Calculated properties

Task: estimate the DFT-HSE06 result for rhombohedral Ag7(PO4)Te2 in R3.
Answer: V/N 22.6 Å3/atom

Q: What does DFT-r2SCAN give for rhombohedral Y2Be9Al8 in R-3m?
A: The V/N is 13.5 Å3/atom.